Calculated properties

monoclinic cobalt pyrophosphate in P2<sub>1</sub>/c, No. 14, neutral O vacancy defect (site 3 of 4), 44-atom cell by DFT (PBEsol) (remark: not the ground state) → net spin magnetization integrated over the cell 24 Bohr magnetons, maximum spin magnetic moment on a single atom 2.563 Bohr magnetons
tetragonal CoPtNi<sub>2</sub>Al<sub>4</sub> in P4mm, No. 99, Mn replacing Co, 1 in 4 by MS-B86bl (remark: doubtful) → net spin magnetization integrated over the cell 0.587 Bohr magnetons, maximum spin magnetic moment on a single atom 0.638 Bohr magnetons
trigonal In<sub>3</sub>PSb<sub>2</sub> in P3m1, No. 156, Sn replacing P (site 2 of 2), 1 in 6 by DFT (r2SCAN) (remark: doubtful: the moment doesn't fit the electron count, so bands are partly filled on this k-mesh) → net spin magnetization integrated over the cell 0.556 Bohr magnetons, maximum spin magnetic moment on a single atom 0.076 Bohr magnetons
trigonal BaMnP<sub>2</sub>Se<sub>8</sub> in P-3, No. 147, Si replacing P, 1 in 6 by hybrid DFT (HSE06) → net spin magnetization integrated over the cell 8 Bohr magnetons, maximum spin magnetic moment on a single atom 3.843 Bohr magnetons
tetragonal lead diselenide in I4/mcm, No. 140, vanadium replacing Pb, 12.5% V by TM (remark: doubtful: the moment doesn't fit the electron count, so bands are partly filled on this k-mesh) → net spin magnetization integrated over the cell 2.844 Bohr magnetons, maximum spin magnetic moment on a single atom 2.205 Bohr magnetons
monoclinic HfSnS<sub>2</sub>Se<sub>2</sub> in C2/m, No. 12, Sb replacing Sn (next to 4 S and 2 Se), 1 in 4 by vdW-DF-cx (remark: doubtful) → net spin magnetization integrated over the cell 0.194 Bohr magnetons, maximum spin magnetic moment on a single atom 0.028 Bohr magnetons
monoclinic ordered Ga<sub>0.25</sub>Al<sub>0.75</sub>Sb in Cc, No. 9, Ti replacing Al (site 1 of 3), 1 in 12 by DD-RSH-CAM → net spin magnetization integrated over the cell 1 Bohr magnetons, maximum spin magnetic moment on a single atom 0.979 Bohr magnetons
CdZnGeO4 in Cm, N substituting for O (site 4 of 8), 6.25% N by r2SCAN+rVV10 → net spin magnetization integrated over the cell 1 Bohr magnetons, maximum spin magnetic moment on a single atom 0.565 Bohr magnetons